| crystal | symmetry | case | functional | remark | result |
|---|---|---|---|---|---|
| amorphous oxide with a metal composition of In:Ga:Zn = 2:1:1 | - | In atom (bonded to 6 O; 2.89 Å from the defect) at interstitial H (charge -1; as a hydroxyl; nearest metals In at 2.8 Å, In at 2.8 Å, In at 2.9 Å, In at 3.0 Å and In at 3.1 Å) | DFT (r2SCAN) | not checked against measurements; a learned potential made the glass; it may ionize in a larger cell; metals trap two of the electrons, and in HSE06 such forms are almost never as stable as charge +1; includes a lasting rearrangement of the glass; without the cell's charged background, about 0.2 eV higher per unit of positive charge; with the core hole its sign may differ | initial-state indium 1s core-electron binding energy minus its mean value in the film without defects -0.37 eV; change in the atom's initial-state In 1s binding energy on introducing the defect 0.23 eV |
| amorphous oxide with a metal composition of In:Ga:Zn = 3:1:1 | - | O atom (bonded to 2 In and 2 Ga; 3.95 Å from the defect) at interstitial H (charge +1; as a hydroxyl; nearest metals Ga at 2.5 Å, Zn at 2.6 Å, In at 2.7 Å, In at 2.9 Å and In at 3.1 Å) | DFT (r2SCAN) | such values missed their lab check; a learned potential made the glass | C_Q (e²qQ/h) of ¹⁷O 4.13 MHz; electric-field-gradient (EFG) asymmetry η 0.18 |
| La<sub>2</sub>O<sub>3</sub> (0001) facet (hexagonal phase, hydroxylated with OH, rearranged) with F in place of OH at an areal density of 2.5 nm⁻² | - | 1.20 nm² slab cell | r2SCAN+rVV10 | from a provisional projection | mean F-La ICOHP for added F bonded to 3 La -2.69 eV; mean F-La bond order (ICOBI) for added F bonded to 3 La 0.30 |
| amorphous oxide with a metal composition of In:Ga:Zn = 4:1:1 | - | In atom (bonded to 5 O; 3.62 Å from the defect) at an O vacancy (charge 0; the missing O was bonded to 2 In, 1 Ga and 1 Zn; nearest metals Ga at 1.3 Å, In at 2.0 Å, In at 2.4 Å, Zn at 2.5 Å and In at 3.5 Å) | DFT (r2SCAN) | not checked against measurements; a learned potential made the glass; with the core hole its sign may differ | initial-state indium 1s core-electron binding energy minus its mean value in the film without defects 0.14 eV; change in the atom's initial-state In 1s binding energy on introducing the defect -0.05 eV |
| GaN | P6<sub>3</sub>mc, No. 186 | wurtzite phase, under negative hydrostatic pressure | DFT (r2SCAN) | - | hydrostatic stress σ<sub>h</sub> (tension positive) at 0.8% average linear strain 4.40 GPa; hydrostatic stress σ<sub>h</sub> (tension positive) at 2% average linear strain 10.2 GPa; hydrostatic stress σ<sub>h</sub> (tension positive) at 4% average linear strain 17.8 GPa; hydrostatic stress σ<sub>h</sub> (tension positive) at 6% average linear strain 23.3 GPa; hydrostatic stress σ<sub>h</sub> (tension positive) at 8% average linear strain 27.1 GPa; hydrostatic stress σ<sub>h</sub> (tension positive) at 10% average linear strain 29.5 GPa |
| Ta3 adsorbed on single-layer 1T-HfS<sub>2</sub> | - | no reaction with the surface | DFT (PBEsol) | the same calculation in r2SCAN+rVV10 missed its lab check; a much lower form may have been missed; rests on an intact structure that is metastable against reacting with the surface | energy of the heaped or upright form less the flat-lying form 0.31 eV |
| the reaction Si2H6* → SiH3SiH2* + H* on Si-terminated CoSi2(111) precovered with 3.6 CO per nm² | - | 1.12 nm² cell | rev-vdW-DF2 | this method missed its lab check on clean surfaces' barriers | E<sub>TS</sub> − E<sub>IS</sub>, with the adsorbed reactant as initial state 0.55 eV; reverse barrier referenced to the products adsorbed separately 1.10 eV; TS energy vs. gas-phase reactant 0.15 eV |
| gas-phase reaction FeCpEt(CO)2 → FeEt(CO)2 + Cp | - | - | r2SCAN-D4//PBE0-D3(BJ) | not checked against measurements | bond dissociation enthalpy (BDE) at 298 K 314.3 kJ/mol |
| hydroxylated α-Al<sub>2</sub>O<sub>3</sub> (0001) facet with bridge-bonded OH at a surface concentration of 15.3/nm² | - | Hf atom (in HfI3; bonded to 3 I, and to 3 O of the surface) of the adsorbed product of the step O-H* + HfI4 → O-HfI3* + HI, adsorption density 0.73 nm⁻² | PBEsol ΔSCF on r2SCAN+rVV10 geometries | its lab check passed, but had no case like this; its calibration, in a metal, may not carry over; the product may have lower forms; less sure for a transition metal in a compound | binding energy E<sub>b</sub> of the hafnium 4f7/2 level with respect to the vacuum level of the surface without adsorbates (calibrated to one measured line) 20.48 eV |
| RuCp2 adsorbed on fluorinated bixbyite In2O3(111), with 3.4 bridging F per nm² | - | molecular adsorbate, areal density 0.56 nm⁻² | rev-vdW-DF2//r2SCAN+rVV10 | not checked against measurements | adsorption energy (negative if bound) -1.01 eV |
| dissociative electron capture by gaseous OsCl<sub>4</sub> to give OsCl<sub>3</sub> + Cl⁻ | - | - | PBE0-D3(BJ)//ωB97X-D3(BJ) | not checked against measurements; a ground state's spin is unsure | thermochemical onset at 0 K -0.62 eV |
| electron-impact ion-pair formation from gas-phase NbF<sub>4</sub>(NCO) yielding NbF<sub>4</sub>⁺ and NCO⁻ | - | - | r2SCAN-D4//ωB97X-D3(BJ) | not checked against measurements | thermochemical onset at 0 K 8.62 eV |
| amorphous In-Zn oxide (In:Zn = 1:1) | - | Zn atom (bonded to 4 O at 1.93 to 2.04 Å), defect-free, quenched sample 3 | r2SCAN with semicore states | such values missed their lab check; a learned potential made the glass | ⁶⁷Zn quadrupole coupling C_Q (eQV_zz/h) -16.5 MHz |
| N occupying the oxygen site in amorphous 2:1:2 In-Ga-Zn oxide | - | on the oxygen site formerly bound to gallium at 1.94 Å, zinc at 1.98 and 1.99 Å and indium at 2.22 Å, Fermi energy at the conduction band edge, with respect to ½N<sub>2</sub> and ½O<sub>2</sub> | HISS | a learned potential made the glass; not checked against measurements, and a related check on crystals missed; one site in one model; includes a lasting rearrangement of the glass | defect formation energy, q = +1 6.09 eV |
| an isolated pair of neutral Cu and Kr atoms | - | lowest electronic state found, head-on collision, by centre-of-mass energy | scalar-relativistic LDA | not checked against measurements | r<sub>min</sub> at 1000 eV 0.587 Å; r<sub>min</sub> at 3000 eV 0.4084 Å |
| wurtzite AlN with Y on 16.7% of the cation sites | - | stress-free, one quasi-random Al40Y8N48 cell | DFT (PBEsol) | the same calculation in r2SCAN+rVV10 missed its lab check | high-frequency dielectric constant perpendicular to the c axis 5.14; electronic contribution-only relative permittivity ε<sub>∞</sub>,33, 3 ∥ c 5.31 |